Simulation summary

Compound  System  Theory  Remark  Result
amorphous Al2O3 on amorphous InGaZnO4  mean line of the regular Ga atoms inside the amorphous InGaZnO4 in a stack  HSE06 ΔSCF  one small model of the interface  Ga 2p core-level shift vs. GaCl3 gas (solid BE from the a-InGaZnO4 VBM, gas BE from the vacuum level) -11.14 eV
polar-oriented Al0.25Ga0.75N with SiO2 overlayers  mean line of the regular Ga atoms inside the Al0.25Ga0.75N in a stack  HSE06 ΔSCF  one small model of the interface  Ga 2p core-electron binding energy shift (ΔCEBE) from gas-phase GaCl3 (vacuum-level reference) to the solid (Al0.25Ga0.75N VBM reference) -11.26 eV
Al2O3 on cation-terminated In0.5Ga0.5As(001)  mean line of the regular Ga atoms inside the In0.5Ga0.5As in a stack  PBEsol ΔSCF on HSE06 geometries  one small model of the interface; the alloy is an ordered stand-in  Ga 2p core-electron binding energy shift (ΔCEBE) from gas-phase GaCl3 (vacuum-level reference) to the solid (In0.5Ga0.5As VBM reference) -9.05 eV
pseudomorphic In0.5Al0.5As on In0.5Ga0.5As(001)  mean line of the regular Ga atoms inside the In0.5Ga0.5As in a stack  HSE06 ΔSCF  one small model of the interface; the alloy is an ordered stand-in  Ga 2p core-electron binding energy shift (ΔCEBE) from gas-phase GaCl3 (vacuum-level reference) to the solid (In0.5Ga0.5As VBM reference) -9.55 eV